orthorhombic BeCa2N2 (space group No. 72) | a fit to the RPA's screening (on r2SCAN's bands) | range-separation parameter μ 1.41 Å⁻¹
tetragonal Br8PaY (space group No. 82) | a fit to the RPA's screening (on r2SCAN's bands) | range-separation parameter μ 1.22 Å⁻¹
rutile GeO2 (space group No. 136) | a fit to the RPA's screening (on r2SCAN's bands) | range-separation parameter μ 1.52 Å⁻¹
triclinic KClO4·H2O (space group No. 1) | a fit to the RPA's screening (on r2SCAN's bands) | range-separation parameter μ 1.44 Å⁻¹
InSiSe3 (space group C2/m) | a fit to the RPA's screening (on r2SCAN's bands) | range-separation parameter μ 1.21 Å⁻¹
LiCaH3 (space group R-3c) | a fit to the RPA's screening (on r2SCAN's bands) | range-separation parameter μ 1.25 Å⁻¹
Rb2SbBrCl4 (space group C2) | a fit to the RPA's screening (on r2SCAN's bands) | range-separation parameter μ 1.13 Å⁻¹
tetragonal KMgP (space group No. 129) | a fit to the RPA's screening (on r2SCAN's bands) | range-separation parameter μ 1.15 Å⁻¹
rhombohedral As2HgK4 (space group No. 166) | a fit to the RPA's screening (on r2SCAN's bands) | range-separation parameter μ 1.04 Å⁻¹
cubic Cl2Pb (space group No. 225) | a fit to the RPA's screening (on r2SCAN's bands) | range-separation parameter μ 1.22 Å⁻¹
orthorhombic HgS (space group No. 62) | a fit to the RPA's screening (on r2SCAN's bands) | range-separation parameter μ 1.26 Å⁻¹
NaGeB3 (space group R-3m) | a fit to the RPA's screening (on r2SCAN's bands) | range-separation parameter μ 1.28 Å⁻¹
tetragonal Be2CaN2 (space group No. 140) | a fit to the RPA's screening (on r2SCAN's bands) | range-separation parameter μ 1.39 Å⁻¹
hexagonal K3Bi (space group P63/mmc) | a fit to the RPA's screening (on r2SCAN's bands) | range-separation parameter μ 0.96 Å⁻¹
hexagonal AgAs2Ba2Li (space group No. 187) | a fit to the RPA's screening (on r2SCAN's bands) | range-separation parameter μ 1.19 Å⁻¹
monoclinic HgS2Tl2 (space group No. 12) | a fit to the RPA's screening (on r2SCAN's bands) | range-separation parameter μ 1.18 Å⁻¹
InI (space group Cmcm) | a fit to the RPA's screening (on r2SCAN's bands) | range-separation parameter μ 1.13 Å⁻¹
orthorhombic Cu2S4SiZn (space group No. 31) | a fit to the RPA's screening (on r2SCAN's bands) | range-separation parameter μ 1.31 Å⁻¹
tetragonal BrClHg2 (space group No. 107) | a fit to the RPA's screening (on r2SCAN's bands) | range-separation parameter μ 1.21 Å⁻¹
YOI (space group P4/nmm) | a fit to the RPA's screening (on r2SCAN's bands) | range-separation parameter μ 1.31 Å⁻¹
Na3AlAs2 (space group Ibam) | a fit to the RPA's screening (on r2SCAN's bands) | range-separation parameter μ 1.06 Å⁻¹
hexagonal BiCl6NaPb (space group No. 174) | a fit to the RPA's screening (on r2SCAN's bands) | range-separation parameter μ 1.25 Å⁻¹
orthorhombic BiBrSe (space group No. 62) | a fit to the RPA's screening (on r2SCAN's bands) | range-separation parameter μ 1.18 Å⁻¹
orthorhombic Ag2GeS3 (space group No. 36) | a fit to the RPA's screening (on r2SCAN's bands) | range-separation parameter μ 1.25 Å⁻¹
tetragonal GeHgTe4Tl2 (space group No. 121) | a fit to the RPA's screening (on r2SCAN's bands) | range-separation parameter μ 1.17 Å⁻¹
orthorhombic CaI3In (space group No. 63) | a fit to the RPA's screening (on r2SCAN's bands) | range-separation parameter μ 1.15 Å⁻¹
orthorhombic Br3CaTl (space group No. 62) | a fit to the RPA's screening (on r2SCAN's bands) | range-separation parameter μ 1.18 Å⁻¹
LiCd2AlS4 (space group I-4) | a fit to the RPA's screening (on r2SCAN's bands) | range-separation parameter μ 1.24 Å⁻¹
monoclinic BiClF6K (space group No. 8) | a fit to the RPA's screening (on r2SCAN's bands) | range-separation parameter μ 1.30 Å⁻¹
cubic Cl4Cs3Fr (space group No. 229) | a fit to the RPA's screening (on r2SCAN's bands) | range-separation parameter μ 1.27 Å⁻¹
rhombohedral Ag3BiCl6 (space group No. 148) | a fit to the RPA's screening (on r2SCAN's bands) | range-separation parameter μ 1.25 Å⁻¹
wurtzite AlAs (space group No. 186) | a fit to the RPA's screening (on r2SCAN's bands) | range-separation parameter μ 1.17 Å⁻¹